{"formula": "HfTiV₂O₈", "sg": "Immm, No. 71", "case": "N_O (next to 1 Ti and 2 V), 4.17% N doping", "xc": "GGA-PBEsol", "N(E) within ~0.4 eV of E_F [states/eV per atom]": 0.328, "degree of spin polarisation around E_F [%]": 85.79, "net spin magnetic moment per cell [μ_B]": 5, "largest local spin magnetic moment μ_spin [μ_B]": 1.152}
{"formula": "RuPdSi₄", "sg": "R-3m, No. 166", "xc": "rSCAN", "remark": "doubtful", "N(E) within ~0.4 eV of E_F [states/eV per atom]": 0.336}
{"formula": "Ga₆N₅P", "sg": "P3m1, No. 156", "case": "neutral Liᵢ, 36-atom supercell", "xc": "AM05", "N(E) within ~0.4 eV of E_F [states/eV per atom]": 0.097}
{"formula": "cubic double perovskite barium iron molybdate", "case": "vanadium-for-Mo substitution, 1 out of 4", "xc": "GGA-PBE", "N(E) within ~0.4 eV of E_F [states/eV per atom]": 0.185, "degree of spin polarisation around E_F [%]": -96.59, "net spin magnetic moment per cell [μ_B]": 17, "largest local spin magnetic moment μ_spin [μ_B]": 3.629}
{"formula": "Ag12Sn3Sb", "sg": "Pmm2", "case": "Mg substituting for Ag (site 3 of 8), 8.33% Mg", "xc": "r2SCAN+rVV10", "N(E) within ~0.4 eV of E_F [states/eV per atom]": 0.242}
{"formula": "TaMoS₂Se₂", "sg": "P-6m2, No. 187", "case": "-3% biaxial strain in the (0001) plane, indexed on the ordered cell", "xc": "GGA-PBE", "remark": "doubtful", "N(E) within ~0.4 eV of E_F [states/eV per atom]": 0.437}
{"formula": "hafnium diselenide", "case": "P_Se in a sheet, 5.56% P doping", "xc": "GGA-PBE", "N(E) within ~0.4 eV of E_F [states/eV per atom]": 0.219}
{"formula": "Hf₂ZrTi₂N₅", "sg": "I4/mmm, No. 139", "xc": "rSCAN", "N(E) within ~0.4 eV of E_F [states/eV per atom]": 0.355}
{"formula": "TiZrS₂Se₂", "sg": "P-3m1, No. 164", "case": "neutral V_Zr, 24-atom supercell", "xc": "DFT-LDA", "N(E) within ~0.4 eV of E_F [states/eV per atom]": 0.556}
{"formula": "W₃MoSi₈", "sg": "P2/m, No. 10", "case": "neutral V_Si (site 1 of 4), 24-atom supercell", "xc": "GGA-PBEsol", "N(E) within ~0.4 eV of E_F [states/eV per atom]": 0.367}
{"formula": "fcc copper", "case": "Au_Cu, 1 out of 27", "xc": "GGA-PBEsol", "N(E) within ~0.4 eV of E_F [states/eV per atom]": 0.282}
{"formula": "InAl5", "sg": "C2/m", "xc": "GGA-PBE", "N(E) within ~0.4 eV of E_F [states/eV per atom]": 0.431}
{"formula": "Hf₃VN₄", "sg": "R-3m, No. 166", "case": "Zr_Hf (site 1 of 2), 16.7% Zr doping", "xc": "r2SCAN meta-GGA", "N(E) within ~0.4 eV of E_F [states/eV per atom]": 0.447}
{"formula": "TaVSn₄S₂Se₁₀", "case": "2D sheet", "xc": "GGA-PBEsol", "N(E) within ~0.4 eV of E_F [states/eV per atom]": 0.316}
{"formula": "BaPtSb", "sg": "P-6m2, No. 187", "xc": "LDA+SOC", "remark": "doubtful", "N(E) within ~0.4 eV of E_F [states/eV per atom]": 0.591}
{"formula": "TaNb₃Al₁₂", "sg": "Pmmm, No. 47", "case": "vanadium-for-Nb substitution (site 2 of 2), 1 out of 6", "xc": "GGA-PBE", "N(E) within ~0.4 eV of E_F [states/eV per atom]": 0.185}
{"formula": "LaAuGe", "sg": "P6₃mc, No. 186", "xc": "r2SCAN meta-GGA", "N(E) within ~0.4 eV of E_F [states/eV per atom]": 0.254}
{"formula": "Ga₆N₃P₂As", "sg": "P3m1, No. 156", "xc": "r2SCAN+D3(BJ)", "N(E) within ~0.4 eV of E_F [states/eV per atom]": 0.053}
{"formula": "Co2PtNi3Si6", "sg": "Pm", "xc": "BLYP", "N(E) within ~0.4 eV of E_F [states/eV per atom]": 0.277}
{"formula": "NbNiSi", "sg": "F-43m", "case": "Co substituting for Ni, 25% Co", "xc": "DFT-LDA", "N(E) within ~0.4 eV of E_F [states/eV per atom]": 0.668}
{"formula": "NbPbS₂", "sg": "P6₃/mmc, No. 194", "case": "I_S, 1 out of 16", "xc": "r2SCAN meta-GGA", "N(E) within ~0.4 eV of E_F [states/eV per atom]": 0.272}
{"formula": "Hf₂Zr₃Al", "sg": "R32, No. 155", "case": "Ta_Hf, 1 out of 8", "xc": "GGA-PBE", "N(E) within ~0.4 eV of E_F [states/eV per atom]": 0.897}
{"formula": "cubic Laves phase TiCo₂", "xc": "rSCAN", "N(E) within ~0.4 eV of E_F [states/eV per atom]": 1.298}
{"formula": "TaSiC2", "sg": "P63mc", "xc": "GGA-PBEsol", "N(E) within ~0.4 eV of E_F [states/eV per atom]": 0.282}
{"formula": "orthorhombic Ag₃Sn", "case": "Sb_Sn, 12.5% Sb doping", "xc": "GGA-PBEsol", "N(E) within ~0.4 eV of E_F [states/eV per atom]": 0.273}
{"formula": "SnReS₃Se", "sg": "P3m1, No. 156", "case": "Al_Sn, 1 out of 4", "xc": "vdW-DF-cx", "N(E) within ~0.4 eV of E_F [states/eV per atom]": 0.410}
{"formula": "WTaS₃Se", "sg": "P3m1, No. 156", "case": "neutral Se_Ta, 24-atom supercell", "xc": "GGA-PBE", "remark": "doubtful", "N(E) within ~0.4 eV of E_F [states/eV per atom]": 0.204}
{"formula": "CuPt-type Ga₂AsSb", "case": "P_As, 1 out of 7", "xc": "r2SCAN meta-GGA", "remark": "doubtful", "N(E) within ~0.4 eV of E_F [states/eV per atom]": 0.021}
{"formula": "Hf₃O", "sg": "R-3c, No. 167", "xc": "r2SCAN meta-GGA", "N(E) within ~0.4 eV of E_F [states/eV per atom]": 0.387}
{"formula": "W₂NbS₄Se₂", "sg": "Cm, No. 8", "case": "Cl_S (site 3 of 4), 12.5% Cl doping", "xc": "PBE+D3(BJ)", "N(E) within ~0.4 eV of E_F [states/eV per atom]": 0.186}
{"formula": "YCoGa₅", "sg": "P4/mmm, No. 123", "case": "neutral V_Co, 28-atom supercell", "xc": "GGA-PBE", "N(E) within ~0.4 eV of E_F [states/eV per atom]": 0.394}
{"formula": "TaNbC", "sg": "P3m1, No. 156", "xc": "GGA-PBEsol", "N(E) within ~0.4 eV of E_F [states/eV per atom]": 0.389, "Hill shear modulus [GPa]": 128.0, "Young's modulus (Voigt–Reuss–Hill average) [GPa]": 328.6, "elastic constant C11 [GPa]": 465.0, "elastic constant C12 [GPa]": 157.5, "elastic constant C13 [GPa]": 137.8}